Simulation summary

Crystal & Space group & System & Functional & Remark & Electron work function [eV] \\
\hline
La$_3$InGe(110) & Fmmm, #69 & 11.6 Å film & r2SCAN+D3(BJ)-ATM & - & 3.0 \\
Nb$_7$Ir$_6$(10-11) & R-3m, #166 & 13.4 Å film & LDA & - & 4.3 \\
LaAg$_3$Sb$_2$(10-10) & P-3m1, #164 & 8.0 Å film & r2SCAN & - & 4.2 \\
Ag2RhBr6 & P-31m & sheet, 1 layer & PBEsol & doubtful & 6.2 \\
B19 TiAu martensite(100) & - & 13.8 Å film & r2SCAN & - & 4.3 \\
ZrSb(010) & Cmcm, #63 & 15.6 Å film & PBEsol & - & 4.5 \\
Rh$_2$Sn$_3$(11-20) & P6$_3$/mmc, #194 & 4.2 Å film & r2SCAN+D3(BJ)-ATM & - & 4.5 \\
HfTi$_2$O(100) & Cmmm, #65 & 4.6 Å film & SCAN+rVV10 & - & 4.0 \\